Simulation summary

O adsorbed on clean NiAl(110), coverage 26.0 nm⁻² (periodic surface cell, 0.92 nm² in area) was studied in r2SCAN+rVV10 (remark: a rebuilt layer, which a real surface needn't reach; from a provisional projection), where its average ICOHP of uncleaved aluminum–nickel back bonds before the surface is modified (raised surface Al with 4 added O attached) equals -1.39 eV and its ICOHP on the modified surface averaged over the intact backbonds to Ni neighbors of a raised surface Al bearing 4 added O equals -1.12 eV.